Simulation summary

- hydroxylated (101) face of α-cristobalite (SiO2) bearing 4.9 Q³ silanols per nm², etch step (*O)3SiCl + H2O(g) → (*O)3Si(OH) + HCl(g) (H2O replacing Cl), 1.63 nm² slab model: HSE06-D3(BJ)//r2SCAN+rVV10 (remark: not checked against measurements) energy change on adsorption of the intact reactant (negative if bound) -0.73 eV, energy of reaction for infinitely separated reactants and products -0.12 eV, ΔE_rxn from isolated reactants to adsorbed products (before desorption) -0.57 eV, E_des of the gaseous product 0.44 eV
- Σ59 (553)[1-10] symmetric tilt grain boundary in fluorite CoSi2: DFT (r2SCAN) (remark: a lower structure may exist) min. Co-Co interatomic distance, d_min 2.53 angstrom, shortest Co-Si contact 2.08 angstrom, min. Si-Si interatomic distance, d_min 2.35 angstrom
- F-terminated wurtzite ZnO(10-10) with 11.9 F/nm², ligand transfer F* + AlCl3 → Cl* + AlFCl2, which hands Cl to a top Zn atom (originally bonded to 4 F and 1 O), A = 1.34 nm² per surface cell: r2SCAN+rVV10 (remark: other bonds change too; the surface is metastable, as it has a lower form) zero-point correction to the activation barrier (from an intermediate) 0.02 eV, zero-point contribution to the energy of the transition state above the separated reactants 0.05 eV, reaction ZPE change, ΔZPE_rxn (separated products minus separated reactants) 0.00 eV
- V_OH defect (one H inside an O vacancy) in a-In-Ga-Zn-O with In:Ga:Zn = 1:1:2, mean of 3 sites with 1 In + 2 Zn neighbors, EF = E_CBM, relative to ½O2 and ½H2: hybrid DFT (HSE06) (remark: a learned potential made the glass; not checked against measurements; some of its traps are shallow in r2SCAN, and may ionise in a larger cell) formation energy of the defect in the -1 charge state 3.55 eV
- amorphous-phase Ga2O3, Ga atom (bonded to 5 O; to 4 O without the defect; 3.77 Å from the defect) at an O vacancy holding one H (charge +1; as H on metal; the missing O was bonded to 3 Ga; nearest metals Ga at 1.7 Å, Ga at 1.9 Å, Ga at 2.1 Å, Ga at 3.3 Å and Ga at 3.4 Å): LAK on r2SCAN geometries (remark: such values missed their lab check; a learned potential made the glass) ⁷¹Ga quadrupolar coupling constant C_Q 7.9 MHz
- beta-Si3N4, titanium at an interstitial site (Ti(i)), charge 0, spin 1, about Ci symmetry, nucleus: Ti with 6 N at 2.44 to 2.46 Å and 6 Si at 2.71 to 2.81 Å, part of the defect and with the most spin: hybrid DFT (HSE06) (remark: transition-metal guests' couplings missed their lab check; this charge is never the stable one; much of the isotropic part may be the PAW potential's error; the orbital term is left out, and may be large) A_iso(⁴⁷Ti) -12.1 MHz
- free pair of neutral nitrogen and magnesium atoms, ΔE = E_pair − ΣE_atom, lowest electronic state identified: scalar-relativistic LDA (remark: not checked against measurements) interaction potential at an internuclear distance of 0.7 Å 79.51 eV, interaction potential at an internuclear distance of 0.8 Å 50.58 eV, interaction potential at an internuclear distance of 0.9 Å 33.68 eV, interaction potential at an internuclear distance of 1 Å 22.74 eV, interaction potential at an internuclear distance of 1.1 Å 15.01 eV, interaction potential at an internuclear distance of 1.2 Å 9.423 eV
- carbon-doped oxide (SiCOH) with one CH3 per Si (amorphous Si22C22O33H66 model), one H2 molecule, one amorphous cell, at the diffusion path's bottleneck, nearest atom 2.13 Å from its center in the gas-free matrix, minimum penetrant–matrix distance H–H 2.26 Å: rev-vdW-DF2 on r2SCAN+rVV10 geometries (remark: not checked against measurements; the glass is a bond-switching model) activation energy of permeability (peak of the lowest-barrier path across the glass, gas-phase reference) 0.13 eV, migration barrier from the lowest-energy site to the highest saddle point on the most favorable path through the glass 0.26 eV